At the r2SCAN meta-GGA level, a Zn atom (bonded to 4 O; 2.52 Å from the defect) at interstitial H (charge -1; as a hydroxyl; nearest metals Zn at 2.5 Å, Ga at 2.5 Å, Zn at 2.6 Å, Ga at 2.7 Å and Zn at 2.8 Å) in a-In–Ga–Zn–O with cation ratio In:Ga:Zn = 1:1:2 (remark: not checked against measurements; a learned potential made the glass; metals trap two of the electrons, and in HSE06 such forms are almost never as stable as charge +1; includes a lasting rearrangement of the glass; without the cell's charged background, about 0.2 eV higher per unit of positive charge; with the core hole its sign may differ) shows an initial-state Zn 1s binding energy relative to the average for zinc in the defect-free film of -0.36 eV and a defect-induced initial-state shift in the Zn 1s binding energy of the same atom of 0.08 eV. According to r2SCAN meta-GGA, a Zn atom (bonded to 4 O; 3.07 Å from the defect) at an O vacancy with one H 2.5 Å away (charge -1; as H on metal; the missing O was bonded to 1 In and 3 Zn; the metals nearest to the vacant site are In at 1.6 Å, Zn at 1.8 Å, Zn at 1.8 Å, Zn at 2.1 Å and In at 3.4 Å) in a-InZnO (In:Zn = 1:2) (remark: not checked against measurements; a learned potential made the glass; it may ionize in a larger cell; metals trap two of the electrons, and in HSE06 such forms are almost never as stable as charge +1; without the cell's charged background, about 0.2 eV higher per unit of positive charge; with the core hole its sign may differ) has an initial-state Zn 1s binding energy relative to the average for zinc in the defect-free film of -0.23 eV and a defect-induced initial-state shift in the Zn 1s binding energy of the same atom of -0.11 eV. At the r2SCAN meta-GGA level, a Zn atom (bonded to 5 O; 3.04 Å from the defect) at an O vacancy holding one H (charge +1; as H on metal; the missing O was bonded to 1 In, 1 Ga and 1 Zn; nearest metals Ga at 1.8 Å, Zn at 2.3 Å, In at 2.6 Å, Ga at 3.2 Å and Zn at 3.3 Å) in a-In–Ga–Zn–O with cation ratio In:Ga:Zn = 1:2:1 (remark: not checked against measurements; a learned potential made the glass; without the cell's charged background, about 0.2 eV higher per unit of positive charge; with the core hole its sign may differ) shows an initial-state Zn 1s binding energy relative to the average for zinc in the defect-free film of 0.40 eV and a defect-induced initial-state shift in the Zn 1s binding energy of the same atom of -0.32 eV. At the r2SCAN meta-GGA level, a Zn atom (bonded to 4 O; 3.95 Å from the defect) at interstitial H (charge -1; as H on metal; nearest metals Zn at 1.6 Å, Zn at 1.8 Å, Ga at 3.1 Å, Ga at 3.1 Å and Zn at 3.3 Å) in a-GaZnO (Ga:Zn = 1:1) (remark: not checked against measurements; a learned potential made the glass; usually not the lowest form at this charge; without the cell's charged background, about 0.2 eV higher per unit of positive charge; with the core hole its sign may differ) shows an initial-state Zn 1s binding energy relative to the average for zinc in the defect-free film of -0.14 eV and a defect-induced initial-state shift in the Zn 1s binding energy of the same atom of 0.06 eV. According to r2SCAN meta-GGA, a Zn atom (bonded to 4 O; 2.61 Å from the defect) at an O vacancy (charge +2; the missing O was bonded to 2 In and 1 Zn; nearest metals In at 2.3 Å, Zn at 2.6 Å, Zn at 2.8 Å, In at 2.9 Å and Zn at 3.2 Å) in a-In–Ga–Zn–O with cation ratio In:Ga:Zn = 2:1:2 (remark: not checked against measurements; a learned potential made the glass; without the cell's charged background, about 0.2 eV higher per unit of positive charge; with the core hole its sign may differ) has an initial-state Zn 1s binding energy relative to the average for zinc in the defect-free film of 0.28 eV and a defect-induced initial-state shift in the Zn 1s binding energy of the same atom of 0.01 eV. According to r2SCAN meta-GGA, a Zn atom (neighbours O at 1.94, 2.02 and 2.06 Å; H at 1.74 Å; nearest metal Zn at 2.75 Å; 1.74 Å from the defect) at an O vacancy holding one H (charge -1; as H on metal; the missing O was bonded to 1 In and 3 Zn; nearest metals Zn at 1.9 Å, Zn at 2.1 Å, Zn at 2.1 Å, In at 2.2 Å and Zn at 3.1 Å) in a-InZnO (In:Zn = 1:3) (remark: not checked against measurements; a learned potential made the glass; it may ionize in a larger cell; metals trap two of the electrons, and in HSE06 such forms are almost never as stable as charge +1; without the cell's charged background, about 0.2 eV higher per unit of positive charge; with the core hole its sign may differ) has an initial-state Zn 1s binding energy relative to the average for zinc in the defect-free film of 0.41 eV and a defect-induced initial-state shift in the Zn 1s binding energy of the same atom of 0.57 eV. According to r2SCAN meta-GGA, a Zn atom (bonded to 4 O; 3.28 Å from the defect) at an O vacancy with one H 2.4 Å away (charge -1; as H on metal; the missing O was bonded to 2 In, 1 Ga and 1 Zn; the metals nearest to the vacant site are In at 1.5 Å, In at 1.8 Å, Zn at 2.6 Å, Ga at 2.9 Å and Zn at 3.7 Å) in a-In–Ga–Zn–O with cation ratio In:Ga:Zn = 5:1:3 (remark: not checked against measurements; a learned potential made the glass; it may ionize in a larger cell; metals trap two of the electrons, and in HSE06 such forms are almost never as stable as charge +1; without the cell's charged background, about 0.2 eV higher per unit of positive charge; with the core hole its sign may differ) has an initial-state Zn 1s binding energy relative to the average for zinc in the defect-free film of -0.22 eV and a defect-induced initial-state shift in the Zn 1s binding energy of the same atom of -0.40 eV. At the r2SCAN meta-GGA level, a Zn atom (bonded to 5 O; to 4 O without the defect; 3.03 Å from the defect) at interstitial H (charge -1; as a hydroxyl; nearest metals Zn at 2.4 Å, Zn at 2.4 Å, Zn at 2.7 Å, Zn at 2.7 Å and Zn at 3.0 Å) in a-InZnO (In:Zn = 1:5) (remark: not checked against measurements; a learned potential made the glass; it may ionize in a larger cell; metals trap two of the electrons, and in HSE06 such forms are almost never as stable as charge +1; includes a lasting rearrangement of the glass; without the cell's charged background, about 0.2 eV higher per unit of positive charge; with the core hole its sign may differ) shows an initial-state Zn 1s binding energy relative to the average for zinc in the defect-free film of 0.11 eV and a defect-induced initial-state shift in the Zn 1s binding energy of the same atom of 0.00 eV. At the r2SCAN meta-GGA level, a Zn atom (bonded to 4 O; 3.55 Å from the defect) at an O vacancy (charge 0; the missing O was bonded to 1 Ga and 2 Zn; nearest metals Zn at 1.6 Å, Zn at 1.6 Å, Ga at 1.6 Å, Zn at 3.3 Å and Zn at 3.4 Å) in a-GaZnO (Ga:Zn = 1:2) (remark: not checked against measurements; a learned potential made the glass; with the core hole its sign may differ) shows an initial-state Zn 1s binding energy relative to the average for zinc in the defect-free film of -0.15 eV and a defect-induced initial-state shift in the Zn 1s binding energy of the same atom of -0.61 eV. According to r2SCAN meta-GGA, a Zn atom (neighbours O at 1.96 and 1.97 Å; H at 1.64 Å; nearest metal Zn at 2.73 Å; 1.47 Å from the defect) at an O vacancy with one H 2.3 Å away (charge -1; as H on metal; the missing O was bonded to 1 In and 2 Zn; the metals nearest to the vacant site are Zn at 1.5 Å, Zn at 1.6 Å, In at 1.8 Å, In at 3.0 Å and In at 3.7 Å) in amorphous In-Zn oxide (In:Zn = 5:1) (remark: not checked against measurements; a learned potential made the glass; it may ionize in a larger cell; metals trap two of the electrons, and in HSE06 such forms are almost never as stable as charge +1; without the cell's charged background, about 0.2 eV higher per unit of positive charge; with the core hole its sign may differ) has an initial-state Zn 1s binding energy relative to the average for zinc in the defect-free film of 0.96 eV and a defect-induced initial-state shift in the Zn 1s binding energy of the same atom of 0.93 eV. At the r2SCAN meta-GGA level, a Zn atom (bonded to 4 O; 2.57 Å from the defect) at an O vacancy (charge +2; the missing O was bonded to 4 Zn; nearest metals Zn at 2.3 Å, Zn at 2.4 Å, Zn at 2.6 Å, Zn at 3.3 Å and Zn at 3.4 Å) in amorphous Ga-Zn oxide (Ga:Zn = 1:5) (remark: not checked against measurements; a learned potential made the glass; without the cell's charged background, about 0.2 eV higher per unit of positive charge; with the core hole its sign may differ) shows an initial-state Zn 1s binding energy relative to the average for zinc in the defect-free film of 0.10 eV and a defect-induced initial-state shift in the Zn 1s binding energy of the same atom of 0.13 eV. According to r2SCAN meta-GGA, a Zn atom (bonded to 4 O; 3.17 Å from the defect) at an O vacancy with one H 2.9 Å away (charge -1; as H on metal; the missing O was bonded to 4 Zn; the metals nearest to the vacant site are Zn at 1.1 Å, Zn at 1.6 Å, Zn at 2.2 Å, Zn at 3.2 Å and Zn at 3.3 Å) in a-In–Ga–Zn–O with cation ratio In:Ga:Zn = 1:1:4 (remark: not checked against measurements; a learned potential made the glass; metals trap two of the electrons, and in HSE06 such forms are almost never as stable as charge +1; includes a lasting rearrangement of the glass; without the cell's charged background, about 0.2 eV higher per unit of positive charge; with the core hole its sign may differ) has an initial-state Zn 1s binding energy relative to the average for zinc in the defect-free film of -0.11 eV and a defect-induced initial-state shift in the Zn 1s binding energy of the same atom of -0.10 eV.